Q: What does r2SCAN+rVV10 give for an Al atom (in CH3Al; bonded to C, and to 3 F of the surface) of reacted AlHMe2 (split into CH3Al (on F) and CH4 (with no bond to the surface)) on fluorinated monoclinic HfO2(-111), with 18.3 F per nm² (coverage 0.76 per nm²) (remark: the surface is metastable, as it has a lower form; other products may be lower)?
A: The Al–C bond length is 1.91 Å, the smallest r(Al–F) to a substrate atom is 1.73 Å, the maximum bond length r<sub>max</sub>(Al–F_surf) is 1.77 Å and the vertical offset Δz from the highest non-H atom of the pre-adsorption surface is 0.6 Å.